Simulation summary

PET-MAD (a learned potential, unrelaxed) gives S in a film-side void at the interface of amorphous Ti0.50(Si,Ge)0.50 on Si0.5Ge0.5 (sample 1, site 1, coordinated by 3 Ge and 2 Si) an energy of segregation from the bulk of 1.18 eV. r²SCAN (VASP, relaxed, spin orbit: False) predicts that In for Si in plane 4 (site 1, with 4 Si as neighbours) at a contact of amorphous Ni0.50Si0.50 on Si, sample 3 has an energy of segregation from the bulk of 0.0436 eV, an electron injection barrier shift of 0.259 eV and a volume increase due to the dopant of 5.23 Å3.